Computed values

Within MACE-MPA-0 (machine-learned potential), cubic Pt3Tl7 (#229) is found to have a formation energy of -0.06 eV per atom.